First-principles data

According to MACE-MPA-0 (machine-learned potential), V2CSi [Pmn21] has a min. optical phonon freq. at Γ (imag. as negative) of 125.2 cm^-1.
According to revPBE0, ordered LiZnP0.5Sb0.5 [R3m] has a calculated E_gap of 1.47 eV.
According to DFT (r2SCAN), CrGe2 [P6_222] (remark: without LO-TO splitting) has a maximum zone-center phonon frequency (no LO-TO splitting) of 292 cm^-1.
According to DFT (r2SCAN), LaIrGa3 [I4mm] has a density of states within about 0.2 eV of the Fermi energy of 0.540 states/eV per atom.